{"formula": "TiNbN2", "sg": "No. 123", "case": "dilute O substituting for N", "xc": "r2SCAN", "dissolution enthalpy under solute-saturated conditions [eV]": 0.34, "change in volume on solute incorporation [Å³ per solute atom]": 1.4}
{"formula": "Fe2P-type dinickel phosphide", "case": "dilute-limit Mn incorporation", "xc": "r2SCAN", "remark": "it replaces Ni", "dissolution enthalpy under solute-saturated conditions [eV]": 0.00, "change in volume on solute incorporation [Å³ per solute atom]": 1.8, "magnetic moment m of the solute [μB]": 2.8}
{"formula": "1T-titanium diselenide", "case": "dilute-limit Cu incorporation", "xc": "r2SCAN+rVV10", "remark": "it replaces Ti", "dissolution enthalpy under solute-saturated conditions [eV]": 1.17, "change in volume on solute incorporation [Å³ per solute atom]": -1.9, "magnetic moment m of the solute [μB]": 0.3}